First-principles data

[HISS] AlNb2W3 (#123): density of states within about 0.2 eV of the Fermi level = 0.512 states/eV per atom, shear modulus (Hill average) = 91.57 GPa, Young's modulus (Hill average) = 244.4 GPa, elastic constant C11 = 374.6 GPa, elastic constant C12 = 195.2 GPa, elastic constant C13 = 154.7 GPa
[r²SCAN+D3(BJ)] ZrS3 (#11), +1.5% [100] uniaxial strain: volume = 21.0 Å³ per atom
[PET-OMAD-S (machine-learned potential)] Sc6Cu4AlIn (#139): bulk modulus = 83 GPa
[r²SCANh] KCl3 (#166): volume = 38.7 Å³ per atom
[SevenNet-0 (machine-learned potential)] KMgBO3 (#15): lowest optical phonon at the zone centre (negative if imaginary) = 84.88 cm⁻¹
[optB88-vdW] Ti2Sn (#139): lowest optical phonon at the zone centre (negative if imaginary) = 184.0 cm⁻¹
[GGA-PBEsol] Ga2STe2 (#44): bulk modulus = 27 GPa
[GGA-PBEsol] MgCu2SnSe4 (#111): lowest optical phonon at the zone centre (negative if imaginary) = 48.60 cm⁻¹, mean lattice thermal conductivity at 300 K = 5.320 W/(m K), lattice thermal conductivity across the c axis at 300 K = 5.556 W/(m K), lattice thermal conductivity along the c axis at 300 K = 4.848 W/(m K), mean lattice thermal conductivity at 300 K with a single isotope of each element = 5.399 W/(m K)
[PET-OMat-S (machine-learned potential)] In2Ga2As3Sb (Cmm2): volume = 28.3 Å³ per atom
[HISS+SOC] Ga6AlAsSb6 (#44), -1% [100] uniaxial strain: calculated smallest direct gap = 1.178 eV, energy relative to the unstrained cell = 0.914 meV/atom, uniaxial stress, positive in tension = -1.072 GPa
[LAK] Co4HfZrGe4 (#65) (remark: doubtful: it includes the strain energy of another functional's geometry): energy of formation = -0.23 eV per atom
[SevenNet-0 (machine-learned potential)] La2InSi (#225): energy of formation = -0.48 eV per atom
[r²SCAN-L] CoNiCuSn2 (P3m1), +2% biaxial strain in the (11-20) plane: density of states within about 0.2 eV of the Fermi level = 0.603 states/eV per atom, energy relative to the unstrained cell = 7.824 meV/atom, mean in-plane stress, positive in tension = 3.789 GPa
[B1WC] Ga2AlBSb4 (#111): volume = 25.4 Å³ per atom
[r²SCAN] Nb3Mo4Cu (#139) (remark: without LO-TO splitting): top optical phonon = 252 cm⁻¹
[GGA-PBEsol] TlGeSbI6 (#149): energy of formation = -0.58 eV per atom
[GGA-PBEsol] Cu3PS4 (P-43m), on the lattice of Cu3PSe4 (remark: without LO-TO splitting): top optical phonon = 330 cm⁻¹ [measured: unstrained Cu3PS4 (Pmn21): highest zone-centre phonon 539 cm⁻¹ (298 K, A' mode, IR and Raman)]
[GGA-PBEsol] BaRaPdO3 (#15): density of states within about 0.4 eV of the Fermi level = 0.213 states/eV per atom, shear modulus (Hill average) = 43.71 GPa, Young's modulus (Hill average) = 113.8 GPa, highest zone-centre vibration of the computed cell = 597.0 cm⁻¹, Poisson's ratio (Hill average) = 0.302, longitudinal speed of sound in a polycrystal = 4.355 km/s
[HISS] Ag2HgGeS2Te2 (#42) (remark: doubtful): calculated band gap = 0.79 eV
[rVV10] AsTe2 (#4): density of states within about 0.4 eV of the Fermi level = 0.331 states/eV per atom, highest zone-centre vibration of the computed cell = 189.9 cm⁻¹
[EAM (force field)] Ag4Al (#71), pressure: 15 GPa: lowest optical phonon at the zone centre (negative if imaginary) = 71.90 cm⁻¹
[WC] LaCoIn5 (P4/mmm): calculated band gap = 0.00 eV
[r²SCAN] Pt3Ni2In (#123): elastic constant C13 = 191.6 GPa, elastic constant C33 = 215.8 GPa, elastic constant C44 = 78.25 GPa, largest spin moment on one atom = 0.877 μB, Poisson's ratio (Hill average) = 0.394, longitudinal speed of sound in a polycrystal = 4.115 km/s
[GGA-PBEsol] Au2SnCuIn2 (#5): lowest optical phonon at the zone centre (negative if imaginary) = 31.91 cm⁻¹